TlHS (Cmc2$_1$) | vdW-DF-cx | calculated min. direct gap 1.61 eV
NiCu2Zn (P4/mmm) | GGA-PBEsol | intrinsic (phonon-limited) resistivity along the easy transport direction at 300 K 3.16 μΩ-cm | resistivity anisotropy ρ$_{max}$/ρ$_{min}$ 2.29 | resistivity due to phonon scattering at 77 K, calculated with Ziman's formula 0.56 μΩ-cm | phonon-limited TCR at 300 K 0.37 % per K | Drude relaxation time at 300 K 36.5 fs | ħω_p (PBEsol) 5.87 eV
HfBH (R-3m) | rev-vdW-DF2 | theoretical density 11.39 g/cm^3 | signed distance to the hull of all other phases (positive above) -1 meV per atom | D(E$_F$) 0.11 per eV per atom
Ba$_3$Sn$_2$Te$_2$ (R-3m) | vdW-DF3-opt2 | theoretical density 5.50 g/cm^3 | signed distance to the hull of all other phases (positive above) 10 meV per atom | D(E$_F$) 0.04 per eV per atom
ordered K$_{0.5}$Na$_{0.5}$Cu$_2$S$_2$ (P2/m) | r2SCAN, from the optical spectrum | Drude plasma frequency 3.00 eV
Na2AlO2 (R-3m) | r2SCAN+rVV10 | theoretical density 2.81 g/cm^3 | signed distance to the hull of all other phases (positive above) 133 meV per atom | cohesive energy E$_c$ 4.48 eV atom⁻¹ | D(E$_F$) 0.07 per eV per atom
LuOCl (R-3m) | r2SCAN+D4 | theoretical density 6.83 g/cm^3 | signed distance to the hull of all other phases (positive above) -98 meV per atom
AlSi$_3$C$_3$N (C222$_1$) | r2SCAN+D4 | mean atomic volume 10.3 A^3/atom
ReOBr2 (C2/m) | optB86b-vdW | mean atomic volume 21.1 A^3/atom
ordered Sr$_{0.5}$Ca$_{0.5}$CuO$_2$ (P4/mmm) | r2SCAN, from the optical spectrum | Drude plasma frequency 4.24 eV
(NO2)BrF6 (C2/m) | BSE on r2SCAN | N K-edge linear dichroism 23.199 Mb | redshift of the first nitrogen K-edge peak from the conduction band onset by the Bethe-Salpeter equation 9.1 eV
SmOs$_3$B$_2$ (P6/mmm) | r²SCAN (remark: 4f moments left out) | net magnetization 0.00 μ_B/atom